Within r²SCAN, the Cu-doped (10-12)[1-210] symmetric tilt GB in hcp Ru (replacing Ru at the most compressed boundary site, coverage of one solute atom per 0.69 nm²) (remark: this method missed its lab check) is found to have a segregation energy from a substitutional site in bulk Ru (negative if bound) of -0.57 eV.